Calculated properties

[the study of a molecule's splitting in DFT (r2SCAN, on a path from the gas that only a learned potential relaxed)] Nd2NiRu [P21/m], (100) surface (remark: on (100)): Ea(H₂S(g) dissociative adsorption, r2SCAN) = 0.00 eV
[r2SCAN+rVV10] Tl₂Ca₃Br₈ [C2/m, monoclinic]: calculated band-gap energy = 4.5 eV
[r²SCAN] K₃AuTe [Pnma, orthorhombic]: magnetization M = 0.0 Bohr magnetons per atom
[HSE06] Na₂Ba₆Nb₂O₉(PO₄)₂ [P3̄m1, trigonal]: calculated Eg^dir = 4.75 eV, calculated band gap including spin-orbit coupling = 4.74 eV, ρ = 5.39 g/cc, energy relative to competing phases = -27 meV/atom
[r2SCAN+rVV10] cubic PbHfO3 [Pm-3m]: ρ = 10.30 g/cc, energy relative to competing phases = 52 meV/atom, E_coh = 6.44 eV per atom
[the study of adsorption in HSE06+D4 (starting from r2SCAN's structures)] ZnGaSnSb₃ [Imm2, orthorhombic], (001) face (remark: on one of two sides that nearly tie; at this coverage): adsorption energy of hydrogen from HSE06 with the D4 dispersion correction = 1.00 eV, E_ads(H) − E_ads(N) (HSE06+D4) = -0.72 eV
[r²SCAN] MgPdAl [Amm2, orthorhombic]: calculated band-gap energy = 0.0 eV
[r2SCAN+rVV10] InSb₃Se₆ [R3m, rhombohedral]: magnetization M = 0.0 Bohr magnetons per atom
[r2SCAN+U] AlVMoO₇ [Pnma, orthorhombic]: magnetization M = 0.0 Bohr magnetons per atom
[r²SCAN] antiperovskite Y₃InC: E_surf for the lowest-energy termination of the most easily formed face in the C-rich limit = 0.89 J/m², Φ (lowest-energy face, lowest-energy termination, C-rich limit) = 3.08 eV
[r²SCAN] half-Heusler ScPtSb [F-43m], (331) surface (remark: may be polar): specific surface energy = 1.5 J/m²
[r2SCANh] ordered Zn₂Hf₀.₅Ti₂.₅O₈ [Cm, monoclinic]: enthalpy of formation = -2.8 eV per atom
[r2SCAN+rVV10] Ca₃Al₂O₆ [R3̄, rhombohedral]: modulus of elasticity in shear = 57 GPa, Young's modulus E = 147 GPa [lab value: Ca3Al2O6 (Pa-3): Young's modulus = 145 GPa]
[r²SCAN] LuMgCrS₄ [Imma, orthorhombic]: elongation of the equilibrium morphology = 1.13, Wulff shape flatness = 1.01, surface area fraction of the dominant form on the equilibrium crystal shape = 64 %, weighted surface energy of the Wulff shape = 0.622 J/m², formation energy of a 5 nm nanoparticle = -1.532 eV per atom, sphericity of the equilibrium crystal shape = 0.83
[HSE06] cubic SrZrO₃: calculated band-gap energy = 4.9 eV
[r²SCAN] In₅As₃S₃ [Pmm2, orthorhombic], (110) face (remark: on (110), C next to In, H to In and S): Ea(CH₄(g) dissociative adsorption, r2SCAN) = 1.541 eV, r²SCAN barrier height ΔE‡ for dissociating adsorbed CH₄ = 1.69 eV, TS energy for CH₄ bond scission calculated with the r2SCAN meta-GGA = 1.54 eV
[learned potential, on a structure that it relaxed and DFT didn't] MnGa₂ [P4/mmm, tetragonal], (001) face, slab: large: nitrogen adsorption energy predicted by a machine-learning interatomic potential on a structure optimised by the potential rather than by DFT = 0.84 eV, oxygen adsorption energy predicted by a machine-learning interatomic potential on a structure optimised by the potential rather than by DFT = 0.23 eV, E_ads(N) − E_ads(O) from an MLIP (MLIP-relaxed structure, no DFT relaxation) = 0.61 eV
[HSE06] Ca₃Nb₂O₈ [I4₁/a, tetragonal]: magnetization M = 0.0 Bohr magnetons per atom
[r²SCAN] Lu₁₇Al₆OsO₃₆ [P1, triclinic], (1̄11) face (remark: may be polar): specific surface energy = 1.7 J/m²
[r²SCAN] Zr2O [P312]: modulus of elasticity in shear = 83 GPa, Young's modulus E = 214 GPa
[r²SCAN] MgAu₂In₂ [Pmmn, orthorhombic]: enthalpy of formation = -0.4 eV per atom
[r²SCAN] In₅Si [Cmmm, orthorhombic], (100) face: specific surface energy = 0.4 J/m²
[r2SCAN+D4] Al₂Se₃ [R3̄m, rhombohedral]: E_exf = 14.6 meV Å⁻², exfoliation energy per unit area without the van der Waals term = 2.87 meV Å⁻²
[r²SCAN] Ti6GaC4 [Pmmn]: enthalpy of formation = -0.9 eV per atom
[the study of a defect (r2SCAN, against HSE06's band edges, with one trapped carrier's self-interaction removed)] AlN [Fm-3m], Be on Al's site: ΔEf of the defect at midgap under optimal growth conditions for its formation = 0.33 eV
[r²SCAN] TaNb₆In [R3̄m, rhombohedral]: weighted surface energy of the Wulff shape = 2.13 J/m², Wulff shape flatness = 1, elongation of the equilibrium morphology = 1, sphericity of the equilibrium crystal shape = 0.95, formation energy of a 5 nm nanoparticle = 0.305 eV per atom
[B3LYP] CuMg₂₆Se₂₇ [Fm3̄m, cubic]: enthalpy of formation = -1.4 eV per atom
[r²SCAN] CaZnSi₂P₄ [I4̄, tetragonal]: high-frequency dielectric constant ε∞ (r2SCAN) = 9.27
[r²SCAN] CeVO₃ [Pnma, orthorhombic], (121) face: r2SCAN E_ads(H₂, molecular) = -0.21 eV
[r²SCAN] Mg5Au3 [I4/mcm]: magnetization M = 0.0 Bohr magnetons per atom
[r²SCAN] CaMg3O4 [Cmmm]: mean atomic volume = 10 A^3/atom
[r²SCAN] Nb7VSi8O32 [Cm]: ρ = 4.73 g/cc, energy relative to competing phases = 103 meV/atom, E_coh = 6.51 eV per atom